DFT results

Compound; System; Functional; Remark; Mo–Cl distance of the forming or breaking bond in the activated complex [angstrom]; Mo–W distance of the forming or breaking bond in the activated complex [angstrom]; Cl–W distance of the forming or breaking bond in the activated complex [angstrom]
clean (110) surface of tungsten; "reaction MoOCl4 → MoOCl3* + Cl* at a full inhibitor layer of butanethiol (bound by BuSH → C4H9* + S* + ½ H2; 2.7 per nm²), 1.48 nm² periodic slab model"; r2SCAN+rVV10; "an unconfirmed saddle; the inhibitors move aside, over an unknown barrier"; 2.43; 3.69; 2.59